GaInS3 [Cmc2_1], ε_biax = -1.5% in the (010) plane
functional: PET-OMat-S+D3(BJ) (machine-learned potential)
E_strain: 3.989 meV atom⁻¹
mean biaxial stress (tension positive): -1.947 GPa

K2NiF4-type dicalcium silicate [I4/mmm], ε_biax = +2% in the (100) plane
functional: r²SCAN
E_strain: 8.053 meV atom⁻¹
mean biaxial stress (tension positive): 6.187 GPa

alpha-diplatinum silicide, shear strain of +5.4% between the [110] and [001] directions
functional: MACE-MPA-0 (machine-learned potential)
remark: doubtful
E_strain: 7.353 meV atom⁻¹
τ_shear: 2.778 GPa

KClF6 [R-3], +2.25% uniaxial strain along [11-20]
functional: SevenNet-l3i5 (machine-learned potential)
remark: doubtful
E_strain: 0.473 meV atom⁻¹
tension-positive uniaxial stress: 0.440 GPa

In2NP [P3m1], ε_biax = +0.75% in the (0001) plane
functional: r²SCAN
E_strain: 1.116 meV atom⁻¹
mean biaxial stress (tension positive): 1.122 GPa

ordered HgSe0.75Te0.25 [R3m], ε_biax = +2.4% in the (11-20) plane
functional: Stillinger-Weber (force field)
E_strain: 7.510 meV atom⁻¹
mean biaxial stress (tension positive): 1.671 GPa

InZnY2 [P4/mmm], under uniaxial strain of -1.2% in the [001] direction
functional: MACE-MPA-0 (machine-learned potential)
E_strain: 0.452 meV atom⁻¹
tension-positive uniaxial stress: -0.491 GPa

W2CrSe4Te2 [P3m1], -1.2% uniaxial strain along [0001]
functional: rVV10
remark: not the ground state; doubtful
E_strain: 0.548 meV atom⁻¹
tension-positive uniaxial stress: -0.657 GPa

LaAuO2 [R-3m], +1% biaxial strain in the (0001) plane
functional: N12
E_strain: 1.613 meV atom⁻¹
mean biaxial stress (tension positive): 1.605 GPa

Ga2CuAsS2 [I-4m2], +2% [100] uniaxial strain, lateral dimensions fixed
functional: PET-MAD-S 1.6+D3(BJ) (machine-learned potential)
E_strain: 3.171 meV atom⁻¹
tension-positive uniaxial stress: 2.553 GPa

InB4NAs4 [R3m], ε_biax = -1.2% in the (10-10) plane
functional: r²SCAN
E_strain: 4.351 meV atom⁻¹
mean biaxial stress (tension positive): -4.189 GPa

ScInS3 [P21/m], +1.5% uniaxial strain along [010]
functional: LDA
E_strain: 1.273 meV atom⁻¹
tension-positive uniaxial stress: 1.145 GPa

cubic titanium disulfide [Fd-3m], ε_biax = -0.75% in the (110) plane
functional: r²SCAN
E_strain: 0.783 meV atom⁻¹
mean biaxial stress (tension positive): -0.878 GPa

L12 Pd3Ti [Pm-3m], under uniaxial strain of -1.5% in the [111] direction
functional: LAK
E_strain: 2.949 meV atom⁻¹
tension-positive uniaxial stress: -4.012 GPa

zinc-blende HgSe [F-43m], -3% biaxial strain in the (111) plane, other dimensions held
functional: WC
E_strain: 20.52 meV atom⁻¹
mean biaxial stress (tension positive): -3.935 GPa

SrRaBr4 [R-3m], (0001) biaxial strain, ε_∥ = +3%, ε_⊥ = 0
functional: GGA-PBEsol
E_strain: 11.49 meV atom⁻¹
mean biaxial stress (tension positive): 1.593 GPa

Ga2S2Se [Cc], -2% biaxial strain in the (001) plane
functional: r²SCAN
E_strain: 4.371 meV atom⁻¹
mean biaxial stress (tension positive): -1.605 GPa

AlGaBeSe4 [I-4], (001) biaxial strain, ε_∥ = +1.6%, ε_⊥ = 0
functional: WC
E_strain: 3.538 meV atom⁻¹
mean biaxial stress (tension positive): 1.678 GPa

cubic niobium monocarbide, ε_biax = +2% in the (110) plane
functional: GGA-PBEsol
remark: doubtful
E_strain: 16.86 meV atom⁻¹

Zn2AuCaSi [I4mm], under uniaxial strain of -1.2% in the [100] direction
functional: PET-OMAD-S (machine-learned potential)
E_strain: 0.631 meV atom⁻¹
tension-positive uniaxial stress: -0.955 GPa

CuNiRuTa [Pmmm], ε_biax = -0.8% in the (001) plane
functional: PET-OMat-S (machine-learned potential)
E_strain: 2.122 meV atom⁻¹
mean biaxial stress (tension positive): -3.221 GPa

Al2GaScN4 [Pm], ε_biax = -1.5% in the (100) plane
functional: r²SCAN
E_strain: 6.139 meV atom⁻¹
mean biaxial stress (tension positive): -5.578 GPa

2H-tungsten diselenide, +3% [11-20] uniaxial strain, lateral dimensions fixed
functional: GFN1-xTB (tight binding)
E_strain: 8.862 meV atom⁻¹
tension-positive uniaxial stress: 4.792 GPa

B3N2P [Imm2], ε_biax = -1.5% in the (100) plane
functional: GFN1-xTB (tight binding)
E_strain: 8.013 meV atom⁻¹
mean biaxial stress (tension positive): -11.25 GPa

PtRhIrTi [Pmmm], under uniaxial strain of +3% in the [100] direction
functional: PET-OMAD-S (machine-learned potential)
E_strain: 11.78 meV atom⁻¹
tension-positive uniaxial stress: 8.743 GPa

In2BP3 [I-4m2], under uniaxial strain of -3% in the [001] direction
functional: SOGGA
E_strain: 5.766 meV atom⁻¹
tension-positive uniaxial stress: -2.939 GPa

CsKH2S2 [Pm], -2% biaxial strain in the (100) plane
functional: GGA-PBEsol
E_strain: 1.521 meV atom⁻¹
mean biaxial stress (tension positive): -0.446 GPa

rock-salt strontium selenide, (001) biaxial strain, ε_∥ = -3.6%, ε_⊥ = 0
functional: r²SCAN
E_strain: 35.03 meV atom⁻¹
mean biaxial stress (tension positive): -5.482 GPa

Mg2Pd3Sb [P-3m1], +2.4% biaxial strain in the (0001) plane, other dimensions held
functional: HSEsol
remark: doubtful
E_strain: 15.58 meV atom⁻¹

2H-YCuO2 [P63/mmc], -0.8% uniaxial strain along [0001]
functional: MS-B86bl
E_strain: 1.714 meV atom⁻¹
tension-positive uniaxial stress: -1.489 GPa

pyrite-type tin dioxide [Pa-3], under uniaxial strain of +0.5% in the [111] direction
functional: r²SCAN
E_strain: 0.267 meV atom⁻¹
tension-positive uniaxial stress: 1.551 GPa

BiRbK2F6 [R3], ε_biax = +1% in the (11-20) plane
functional: MACE-MPA-0 (machine-learned potential)
E_strain: 0.454 meV atom⁻¹
mean biaxial stress (tension positive): 0.320 GPa